Compound; Space group; Case; Functional; Result
Ag2SSnTe3Zn; Cm, no. 8; I substitutional on Te (I_Te) (site 2 of 2), on 1 of 12 sublattice sites; DFT (r2SCAN); "lattice constant a 8.486 Å; lattice constant b 8.797 Å; lattice constant c 7.695 Å; mean distance from the doped site to its 4 nearest neighbours 2.989 Å; change in volume per atom 1.255 %"
AuRuTi2; P4/mmm, no. 123; -; DFT (r2SCAN); "lattice constant a 3.051 Å; lattice constant c 6.760 Å"
Ir2CoAl3; P4/mmm; -; DFT (r2SCAN); "lattice constant a 2.952 Å; lattice constant c 8.789 Å"
ordered In0.625Al0.375Sb; Cm, no. 8; -; DFT (PBEsol); "lattice constant a 7.820 Å; lattice constant b 4.515 Å; lattice constant c 29.57 Å"